Computed values

Within r²SCAN, monoclinic Sc4AgZn2Al (C2/m) (ordered variant in C2/m) is found to have a density of 4.821 g/cm³, a mean distance to the nearest neighbour of 2.897 Å, a lattice constant a of 8.262 Å, a lattice constant b of 14.31 Å, a lattice constant c of 8.260 Å and a β of the conventional cell of 109.5 °. orthorhombic SrNiGa2 (Cmcm) was studied in SevenNet-l3i5 (machine-learned potential), where its formation energy equals -0.44 eV per atom.